Simulation summary

KAu₁₁Ga₂₀ in P3̄m1 was studied in r²SCAN+rVV10, where its rigidity modulus equals 15 GPa and its Young's modulus (Y) equals 42 GPa.
Within r²SCAN+rVV10, La₃Bi₂Te₃ in P4/nmm is found to have a rigidity modulus of 30 GPa and a Young's modulus (Y) of 75 GPa.
germanium selenide in P6₃mc was studied in r²SCAN+rVV10, where its rigidity modulus equals 14 GPa and its Young's modulus (Y) equals 36 GPa.
TlNi₃ScHf₃Te₈ in P3m1 was studied in DFT (r2SCAN), where its rigidity modulus equals 14 GPa and its Young's modulus (Y) equals 35 GPa.
AuSbTe in C2/c was studied in r²SCAN+rVV10, where its rigidity modulus equals 25 GPa and its Young's modulus (Y) equals 62 GPa.
Within r²SCAN+rVV10, PtSi₂S₆ in P3̄1m is found to have a rigidity modulus of 33 GPa and a Young's modulus (Y) of 81 GPa.
Na3SnBi2 in Cmcm was studied in DFT (r2SCAN), where its rigidity modulus equals 16 GPa and its Young's modulus (Y) equals 42 GPa.
ScAsS in P3m1 was studied in DFT (r2SCAN), where its rigidity modulus equals 27 GPa and its Young's modulus (Y) equals 65 GPa.
Sr2Fe2O5 in Ima2 was studied in DFT (r2SCAN), where its rigidity modulus equals 55 GPa and its Young's modulus (Y) equals 145 GPa.
Pd₃SnO₈ in Pmn2₁ was studied in DFT (r2SCAN), where its rigidity modulus equals 94 GPa and its Young's modulus (Y) equals 244 GPa.
Li₂PdPt in P6̄m2 was studied in DFT (r2SCAN), where its rigidity modulus equals 45 GPa and its Young's modulus (Y) equals 119 GPa.
Within DFT (r2SCAN), La3Cu2O6 in I4/mmm is found to have a rigidity modulus of 54 GPa and a Young's modulus (Y) of 145 GPa.
Si2B in I41/amd was studied in DFT (r2SCAN), where its rigidity modulus equals 72 GPa and its Young's modulus (Y) equals 180 GPa.
RbCuO₂ in Cmcm was studied in r²SCAN+U, where its rigidity modulus equals 16 GPa and its Young's modulus (Y) equals 42 GPa.
CuPt2GaO6 in C2/m was studied in r²SCAN+U, where its rigidity modulus equals 30 GPa and its Young's modulus (Y) equals 80 GPa.
Hf₂V₂WO₁₂ in Pbcn was studied in DFT (r2SCAN), where its rigidity modulus equals 30 GPa and its Young's modulus (Y) equals 75 GPa.